Simulation summary

1. ZrS3/Bi2Te3 vdW heterojunction: r2SCAN+rVV10 binding energy per unit area 14.9 meV/Å², van der Waals gap 3.51 Å, interface dipole -0.00879 eV
2. MoTe2/MoSe2 vdW heterojunction: r2SCAN+rVV10 binding energy per unit area 17.3 meV/Å², van der Waals gap 3.70 Å, interface dipole -0.0872 eV
3. HfSSe/PtTe2 vdW heterojunction: r2SCAN+rVV10 (remark: unreliable, as it has next to no gap) binding energy per unit area 14.4 meV/Å², van der Waals gap 3.58 Å, interface dipole 0.262 eV
4. PtTeSe/WTe2 vdW heterojunction: r2SCAN+rVV10 binding energy per unit area 16.8 meV/Å², van der Waals gap 3.63 Å, interface dipole 0.329 eV
5. HfS2/MoSSe vdW heterojunction: r2SCAN+rVV10 binding energy per unit area 15.7 meV/Å², van der Waals gap 3.43 Å, interface dipole 0.0566 eV
6. WSSe/PtSe2 vdW heterojunction: r2SCAN+rVV10 binding energy per unit area 16.2 meV/Å², van der Waals gap 3.52 Å, interface dipole -0.104 eV
7. BiTeBr on antimonene: r2SCAN+rVV10 (remark: unreliable, as it has next to no gap) binding energy per unit area 10.4 meV/Å², van der Waals gap 3.59 Å, interface dipole 0.123 eV
8. HfSe2/PtSeTe vdW heterojunction: r2SCAN+rVV10 (remark: unreliable, as it has next to no gap) binding energy per unit area 14.3 meV/Å², van der Waals gap 3.63 Å, interface dipole 0.147 eV